DFT results

crystal  case  method  remark  oxygen K-edge XAS onset (0.25 Mb cross-section threshold) [eV]  center of mass of the O K-edge XAS spectrum between 528 and 548 eV [eV]  position of the 1st of 2 absorption peaks at the O K edge [eV]  hν at the 2nd of 2 O K-edge absorption maxima [eV]
amorphous InGaZnO4 of low density (4.75 g/cm³)  O atom (neighbours Ga at 1.85 Å (which has 4 O), Ga at 1.89 Å (4 O), Zn at 1.91 Å (3 O)), defect-free, quenched sample 2, 1 eV broadening, energy scale calibrated to ZnO's measured peak  r2SCAN with half a core hole  such values missed their lab check; a learned potential made the glass  533.12  538.85  535.2  537.6